[PET-OMat-S (machine-learned potential)] Na2GeBr2Cl2 (Cmmm), uniaxial strain ε = +1% along [010]: ΔE vs. the undeformed cell = 0.235 meV/atom, uniaxial stress (tension positive) = 0.262 GPa
[WC] delafossite YCuO2 (R-3m), under biaxial strain of +2% in the (11-20) plane, other dimensions fixed: ΔE vs. the undeformed cell = 12.16 meV/atom, avg. in-plane stress (+ = tension) = 6.180 GPa
[r2SCAN] ScGa2AlN4 (Pmm2), uniaxial strain ε = +3% along [100]: ΔE vs. the undeformed cell = 7.925 meV/atom, uniaxial stress (tension positive) = 7.093 GPa
[LDA] Si3GeSn2 (I-4m2), +3% biaxial strain in the (001) plane, other dimensions held: ΔE vs. the undeformed cell = 20.47 meV/atom, avg. in-plane stress (+ = tension) = 4.067 GPa
[MS-B86bl] Nb2O5 (C2/m), uniaxial strain ε = +2% along [001] (remark: doubtful: it relaxed to a cell whose proportions differ from the given one's by over 8%): ΔE vs. the undeformed cell = 0.047 meV/atom, uniaxial stress (tension positive) = 0.275 GPa
[MACE-MPA-0 (machine-learned potential)] HfZrRu2Sb2 (P-4m2), -1.2% uniaxial strain along [110]: ΔE vs. the undeformed cell = 1.841 meV/atom, uniaxial stress (tension positive) = -2.313 GPa
[WC] ZrAuAl (F-43m), under biaxial strain of -1% in the (001) plane: ΔE vs. the undeformed cell = 2.622 meV/atom, avg. in-plane stress (+ = tension) = -1.933 GPa
[HSE06] ordered Ta0.5Nb0.5Mo4 (Cmmm), under biaxial strain of +2% in the (001) plane, other dimensions fixed: ΔE vs. the undeformed cell = 22.93 meV/atom, avg. in-plane stress (+ = tension) = 11.12 GPa
[r2SCAN] wurtzite GaP, uniaxially strained by +1.6% along [11-20], zero transverse strain: ΔE vs. the undeformed cell = 2.539 meV/atom, uniaxial stress (tension positive) = 2.666 GPa
[SevenNet-l3i5 (machine-learned potential)] GaAlB2N4 (Cm), under biaxial strain of -2.4% in the (100) plane: ΔE vs. the undeformed cell = 17.43 meV/atom, avg. in-plane stress (+ = tension) = -14.30 GPa
[optB88-vdW] alpha-Li2O, +6.75% [001]/[110] shear strain: ΔE vs. the undeformed cell = 6.743 meV/atom, tangential stress = 3.871 GPa
[r²SCAN+D3(BJ)] InS (R3m), under biaxial strain of -1.2% in the (0001) plane: ΔE vs. the undeformed cell = 2.560 meV/atom, avg. in-plane stress (+ = tension) = -1.273 GPa
[PBEsol] wurtzite ZnTe (P63mc), under biaxial strain of +2.4% in the (0001) plane: ΔE vs. the undeformed cell = 8.926 meV/atom, avg. in-plane stress (+ = tension) = 2.363 GPa
[PET-MAD-S 1.6+D3(BJ) (machine-learned potential)] ZrSn3S7Se (P3m1), +3.38% [11-20]/[1-100] shear strain: ΔE vs. the undeformed cell = 3.764 meV/atom, tangential stress = 1.528 GPa
[mBEEF] MgCN2 (R-3m), under biaxial strain of -0.5% in the (11-20) plane: ΔE vs. the undeformed cell = 0.691 meV/atom, avg. in-plane stress (+ = tension) = -1.559 GPa
[r²SCAN+D3(BJ)] trigonal Se (P3121), +2.25% [0001]/[1-100] shear strain: ΔE vs. the undeformed cell = 0.957 meV/atom, tangential stress = 0.508 GPa
[r2SCAN] MgLa2SiO6 (I4/m), under biaxial strain of +2.4% in the (001) plane: ΔE vs. the undeformed cell = 13.29 meV/atom, avg. in-plane stress (+ = tension) = 7.652 GPa
[MACE-MPA-0 (machine-learned potential)] Co3CuAl2 (P4mm), under biaxial strain of -3% in the (001) plane: ΔE vs. the undeformed cell = 5.518 meV/atom, avg. in-plane stress (+ = tension) = -2.203 GPa
[HSE06] BaNbP2O8 (C2/m), uniaxial strain ε = +2.25% along [100]: ΔE vs. the undeformed cell = 1.406 meV/atom, uniaxial stress (tension positive) = 1.384 GPa
[r2SCAN] ordered Hg0.6Zn0.4Te (I-4m2), uniaxial strain ε = +2.4% along [001]: ΔE vs. the undeformed cell = 1.762 meV/atom, uniaxial stress (tension positive) = 0.744 GPa
[LDA] chalcopyrite AgInSe2 (I-42d), -4.5% uniaxial strain along [110]: ΔE vs. the undeformed cell = 7.720 meV/atom, uniaxial stress (tension positive) = -1.984 GPa
[MACE-MPA-0 (machine-learned potential)] SnGe7Si4 (P1), under biaxial strain of +0.8% in the (001) plane: ΔE vs. the undeformed cell = 1.340 meV/atom, avg. in-plane stress (+ = tension) = 1.150 GPa
[PET-OMat-S (machine-learned potential)] CoPdNi4 (P3m1), uniaxially strained by +2.4% along [11-20], zero transverse strain: ΔE vs. the undeformed cell = 6.376 meV/atom, uniaxial stress (tension positive) = 6.998 GPa
[PBEsol] Ga2Sb (P63/mmc), uniaxial strain ε = +1.2% along [0001] (remark: doubtful): ΔE vs. the undeformed cell = 0.747 meV/atom